Computed values

Crystal, Space group, System, Method, Result
LiNbO3-type zinc metastannate, R3c, "Nb substituting for Zn, 1 in 8", PBEsol, energy of substitution -0.18 eV
Ir₄Mg, -, "slab cut parallel to the (110) plane, about 13 Å thick ({210} on the underlying cubic axes)", PBEsol, a-axis lattice constant 3.846 Å; b lattice parameter 8.609 Å; ⟨dNN⟩ 2.596 Å; vertical height h between the lowest and highest atoms 11.58 Å
orthorhombic Co₄CN, Fdd2, -, PBEsol+DMFT, largest persistent d-electron local moment in the paramagnet 0.244 Bohr magnetons; maximum short-time (τ = 0) d-shell moment 1.513 Bohr magnetons; quasiparticle mass renormalization 1.587
(001)-oriented tetragonal InAg₈ surface, I4/mmm, 4.1 Å film, PET-OMat-S (machine-learned potential), surface energy σ 0.79 J/m²